## ThAg2 in P6/mmm
r²SCAN, from the Fermi surface results
average plasma frequency ωp: 4.00 eV